Computed values

At the r²SCAN+rVV10 level, the reaction MoOF4 → MoOF3* + F* at a full inhibitor layer of (dimethylamino)trimethylsilane (bound by SiMe3(NMe2) + H* → SiC3H9* + C2H7N; 2.8 per nm²), less one molecule per cell, on amorphous SiO2 surface bearing 4.1 OH groups per nm² (surface cell area 1.45 nm²) (remark: an unconfirmed saddle; one patch of a glass that a learned potential made; the slab has a lower form) shows a Bader atomic charge of the Si atom taking part in the reaction, at the transition state of 3.36 e, a Bader atomic charge of the O atom taking part in the reaction, at the transition state of -1.58 e, a Bader atomic charge of the Mo atom taking part in the reaction, at the transition state of 3.00 e and a Bader atomic charge of the F atom taking part in the reaction, at the transition state of -0.76 e.